First-principles data

Within DFT (PBEsol), indium bismuth antimonide (In2BiSb) (P-4m2) is found to have a shear modulus (Hill average) of 16.78 GPa, a Young's modulus (Hill average) of 44.01 GPa, a highest zone-centre vibration of the computed cell of 164.7 cm⁻¹, an energy of mixing from InSb and InBi in the F-43m structure of 4.777 meV/atom, a Poisson's ratio (Hill average) of 0.311 and a longitudinal speed of sound in a polycrystal of 3.090 km/s.
strontium gallium nitride (SrGaN) (P4/nmm) was studied in MACE-MPA-0 (machine-learned potential), where its shear modulus (Hill average) equals 23.72 GPa, its Young's modulus (Hill average) equals 61.87 GPa, its elastic constant C11 equals 87.06 GPa, its elastic constant C12 equals 30.41 GPa, its elastic constant C13 equals 27.08 GPa and its elastic constant C33 equals 138.6 GPa.
Within MACE-MPA-0 (machine-learned potential), Cu6InSn intermetallic (P-6m2) is found to have a shear modulus (Hill average) of 34.39 GPa, a Young's modulus (Hill average) of 93.06 GPa, an elastic constant C11 of 141.0 GPa, an elastic constant C12 of 84.32 GPa, an elastic constant C13 of 82.89 GPa and an elastic constant C33 of 172.2 GPa.
Ga7As4Sb3 (R3m) was studied in DFT (PBEsol), where its shear modulus (Hill average) equals 34.66 GPa, its Young's modulus (Hill average) equals 87.08 GPa, its elastic constant C11 equals 109.4 GPa, its elastic constant C12 equals 37.96 GPa, its elastic constant C13 equals 29.80 GPa and its elastic constant C33 equals 121.6 GPa.
Within PET-OMat-S (machine-learned potential), ordered MgSe0.75Te0.25 (R3m) is found to have a shear modulus (Hill average) of 14.46 GPa, a Young's modulus (Hill average) of 38.78 GPa, an elastic constant C11 of 64.02 GPa, an elastic constant C12 of 30.68 GPa, an elastic constant C13 of 26.81 GPa and an elastic constant C33 of 69.67 GPa.
B4PAsSb2 (Pmm2) was studied in DFT-LDA, where its shear modulus (Hill average) equals 114.1 GPa, its Young's modulus (Hill average) equals 264.6 GPa, its Poisson's ratio (Hill average) equals 0.159, its Vickers hardness (empirical estimate) equals 17.23 GPa and its longitudinal speed of sound in a polycrystal equals 7.138 km/s.
Within PET-OMAD-S (machine-learned potential), PbCd3S4 (Cm) is found to have a shear modulus (Hill average) of 12.69 GPa, a Young's modulus (Hill average) of 34.27 GPa, a Poisson's ratio (Hill average) of 0.350, a longitudinal speed of sound in a polycrystal of 3.155 km/s, a transverse speed of sound in a polycrystal of 1.515 km/s and an elastic Debye temperature of 172.8 K.
NaSr2InI5Br (P1) was studied in MACE-MPA-0 (machine-learned potential), where its shear modulus (Hill average) equals 4.77 GPa, its Young's modulus (Hill average) equals 12.89 GPa, its highest zone-centre vibration of the computed cell equals 131.1 cm⁻¹, its energy of mixing from NaSr2InBr6 and NaSr2InI6 in the R3 structure equals 1.968 meV/atom, its Poisson's ratio (Hill average) equals 0.352 and its longitudinal speed of sound in a polycrystal equals 2.349 km/s.
thallium hexafluorophosphate (R-3) was studied in PET-MAD-S 1.6 (machine-learned potential), where its shear modulus (Hill average) equals 8.18 GPa, its Young's modulus (Hill average) equals 21.75 GPa, its elastic constant C11 equals 38.29 GPa, its elastic constant C12 equals 12.00 GPa, its elastic constant C13 equals 11.28 GPa and its elastic constant C33 equals 46.53 GPa.
Within PET-OMAD-S (machine-learned potential), SnGe4C (P3m1) is found to have a shear modulus (Hill average) of 30.16 GPa, a Young's modulus (Hill average) of 78.92 GPa, an elastic constant C11 of 98.15 GPa, an elastic constant C12 of 45.40 GPa, an elastic constant C13 of 48.79 GPa and an elastic constant C33 of 146.9 GPa.
Within MACE-MPA-0 (machine-learned potential), CdCu2SiSe4 (I-42m) is found to have a shear modulus (Hill average) of 20.83 GPa, a Young's modulus (Hill average) of 55.77 GPa, an elastic constant C11 of 77.55 GPa, an elastic constant C12 of 52.24 GPa, an elastic constant C13 of 47.54 GPa and an elastic constant C33 of 70.14 GPa.
TiCoCu intermetallic (Cmcm) was studied in SevenNet-l3i5 (machine-learned potential), where its shear modulus (Hill average) equals 49.62 GPa, its Young's modulus (Hill average) equals 136.1 GPa, its Poisson's ratio (Hill average) equals 0.371, its longitudinal speed of sound in a polycrystal equals 5.709 km/s, its transverse speed of sound in a polycrystal equals 2.584 km/s and its elastic Debye temperature equals 371.9 K.
Within HSE06 hybrid DFT, Na5InO4 (C2/m) is found to have a shear modulus (Hill average) of 26.21 GPa, a Young's modulus (Hill average) of 67.69 GPa, a highest zone-centre vibration of the computed cell of 535.7 cm⁻¹, a Poisson's ratio (Hill average) of 0.291, a longitudinal speed of sound in a polycrystal of 5.315 km/s and a transverse speed of sound in a polycrystal of 2.885 km/s.
lanthanum zinc silicide (LaZnSi) (P6_3/mmc) was studied in PET-OMat-S (machine-learned potential), where its shear modulus (Hill average) equals 54.31 GPa, its Young's modulus (Hill average) equals 130.9 GPa, its elastic constant C11 equals 156.1 GPa, its elastic constant C12 equals 40.19 GPa, its elastic constant C13 equals 42.91 GPa and its elastic constant C33 equals 109.1 GPa.
Within DFT (PBEsol), Cs2Li4PSb (Pmm2) is found to have a shear modulus (Hill average) of 10.87 GPa, a Young's modulus (Hill average) of 27.35 GPa, a Poisson's ratio (Hill average) of 0.258, a longitudinal speed of sound in a polycrystal of 3.156 km/s and a transverse speed of sound in a polycrystal of 1.802 km/s.
Within SevenNet-l3i5+D3(BJ) (machine-learned potential), potassium aurate (C2/m) is found to have a shear modulus (Hill average) of 14.32 GPa, a Young's modulus (Hill average) of 39.19 GPa, a Poisson's ratio (Hill average) of 0.368, a longitudinal speed of sound in a polycrystal of 3.227 km/s, a transverse speed of sound in a polycrystal of 1.474 km/s and an elastic Debye temperature of 192.8 K.
Within SevenNet-l3i5+D3(BJ) (machine-learned potential), LiNbOsSn intermetallic (F-43m) is found to have a shear modulus (Hill average) of 47.66 GPa, a Young's modulus (Hill average) of 135.4 GPa, an elastic constant C11 of 307.6 GPa, an elastic constant C12 of 275.1 GPa, an elastic constant C44 of 94.15 GPa and a Poisson's ratio (Hill average) of 0.421.
ordered GaAs0.25P0.75 (Cm) was studied in DFT (PBEsol), where its shear modulus (Hill average) equals 49.98 GPa, its Young's modulus (Hill average) equals 124.3 GPa, its highest zone-centre vibration of the computed cell equals 357.2 cm⁻¹, its energy of mixing from GaAs and GaP in the P63mc structure equals 6.756 meV/atom, its Poisson's ratio (Hill average) equals 0.243 and its Vickers hardness (empirical estimate) equals 7.547 GPa.
Within PET-OMat-S (machine-learned potential), ScSbCo2O6 (R3) (remark: not the ground state) is found to have a shear modulus (Hill average) of 75.19 GPa, a Young's modulus (Hill average) of 196.0 GPa, an elastic constant C11 of 279.8 GPa, an elastic constant C12 of 132.3 GPa, an elastic constant C13 of 110.0 GPa and an elastic constant C33 of 239.8 GPa.
Within SevenNet-0 (machine-learned potential), BeIn2SiN4 (I-42m) is found to have a shear modulus (Hill average) of 69.67 GPa, a Young's modulus (Hill average) of 180.9 GPa, an elastic constant C11 of 203.0 GPa, an elastic constant C12 of 111.5 GPa, an elastic constant C13 of 119.3 GPa and an elastic constant C33 of 244.4 GPa.
Within PET-OMat-S (machine-learned potential), Hf2NiAl intermetallic (Pmm2) is found to have a shear modulus (Hill average) of 24.05 GPa, a Young's modulus (Hill average) of 67.35 GPa, a Poisson's ratio (Hill average) of 0.400, a longitudinal speed of sound in a polycrystal of 3.719 km/s, a transverse speed of sound in a polycrystal of 1.517 km/s and an elastic Debye temperature of 196.6 K.
GaAl4As5 (Cm) was studied in PET-MAD-S 1.6 (machine-learned potential), where its shear modulus (Hill average) equals 39.84 GPa, its Young's modulus (Hill average) equals 99.80 GPa, its Poisson's ratio (Hill average) equals 0.253, its Vickers hardness (empirical estimate) equals 6.015 GPa, its longitudinal speed of sound in a polycrystal equals 5.483 km/s and its transverse speed of sound in a polycrystal equals 3.154 km/s.
Within PET-OMAD-S (machine-learned potential), Ti3MoC2N2 (P4mm) is found to have a shear modulus (Hill average) of 155.2 GPa, a Young's modulus (Hill average) of 390.0 GPa, an elastic constant C11 of 482.9 GPa, an elastic constant C12 of 220.9 GPa, an elastic constant C13 of 115.6 GPa and an elastic constant C33 of 538.3 GPa.
Y3Au2 (Cmmm) was studied in PET-OMAD-S (machine-learned potential), where its shear modulus (Hill average) equals 21.27 GPa, its Young's modulus (Hill average) equals 57.20 GPa, its Poisson's ratio (Hill average) equals 0.345, its longitudinal speed of sound in a polycrystal equals 3.229 km/s, its transverse speed of sound in a polycrystal equals 1.573 km/s and its elastic Debye temperature equals 178.7 K.